{"compound": "cubic Ce3Ni3Sb4(110) slab", "space_group": "I-43d, #220", "method": "RPBE", "adsorption energy of CH by RPBE [eV]": 1.79}